Calculated properties

* Al$_{5}$Pd$_{3}$ [#166]: DFT (r2SCAN) compression modulus 131 GPa
* Ca$_{7}$Co$_{4}$N$_{12}$Na$_{5}$ [#5]: DFT (r2SCAN) compression modulus 73 GPa
* S$_{3}$Ta$_{2}$ [#194], (0001) surface: DFT (r2SCAN) E$_{surf}$ 0.04 J m⁻²
* CaSe [R-3m], (01-12) surface: DFT (r2SCAN) E$_{surf}$ 0.65 J m⁻²
* Ag2TiTeO6 [R3]: DFT (r2SCAN) magnetic moment 0.00 Bohr magnetons per atom
* BiInF8 [C2/m]: DD-RSH-CAM calculated fundamental gap at the DD-RSH-CAM level 9.34 eV
* InSe$_{2}$ [#12]: DD-RSH-CAM with spin-orbit coupling calculated bandgap difference (lowest direct − fundamental, DD-RSH-CAM) 0.31 eV
* Cu$_{8}$Pt [#139], (301) surface, slab: large: BEEF-vdW, on RPBE's structures BEEF-vdW hydrogen adsorption energy E$_{ads}$ -0.15 eV, BEEF-vdW sulfur adsorption energy E$_{ads}$ -1.10 eV, BEEF-vdW adsorption energy difference (H minus S) 0.95 eV
* Au$_{2}$CdPt$_{2}$ [#166]: DFT (r2SCAN) formation energy -0.10 eV atom⁻¹
* zircon-type CaCrO$_{4}$: r²SCAN+U magnetic moment 0.00 Bohr magnetons per atom
* Er$_{4}$Mg$_{3}$Si$_{2}$ [#10], (001) surface: DFT (r2SCAN) E$_{surf}$ 0.95 J m⁻²
* BeS$_{6}$Si$_{2}$Sr [#140]: r²SCAN+rVV10 shear elastic modulus 23 GPa, modulus of elasticity in tension 57 GPa
* Cr$_{2}$La$_{3}$O$_{12}$Ru$_{2}$Sr [#26]: DFT (r2SCAN) magnetic moment 0.15 Bohr magnetons per atom
* LaO$_{2}$Rb [#166]: hybrid DFT (HSE06) formation energy -2.65 eV atom⁻¹
* Al$_{2}$BeSi$_{3}$ThY [#156]: DFT (r2SCAN) shear elastic modulus 63 GPa, modulus of elasticity in tension 154 GPa
* Sb2Se3 [Pnma]: HSE06+D3 calculated bandgap 1.36 eV [expt.: band gap = 1.2 eV (300 K)]
* AgPt2Se3 [P-3m1]: r²SCAN+rVV10 calculated bandgap 0.22 eV
* Tl3TaSe4 [I-43m]: DFT (r2SCAN) mass per unit volume 7.28 g cm⁻³, formation energy with respect to competing phases -63 meV/atom, crystal binding energy relative to isolated atoms 3.75 eV atom⁻¹
* Zr2Sn2SbTe [P4/nmm]: DFT (r2SCAN) calculated bandgap 0.00 eV
* Tl2Sc4O7 [C2/m]: r²SCAN+rVV10 atomic volume 14.0 Å³/atom
* As$_{2}$SiTe$_{4}$ [#84]: DD-RSH-CAM with spin-orbit coupling calculated bandgap 1.46 eV
* AsI$_{3}$Sr$_{3}$ [#214]: DFT (r2SCAN) magnetic moment 0.00 Bohr magnetons per atom
* CaF$_{32}$GeMg$_{2}$Zn$_{12}$ [#5]: r²SCAN+rVV10 atomic volume 11.6 Å³/atom
* ZrTi8Si15O48 [P1]: r²SCANh atomic volume 11.8 Å³/atom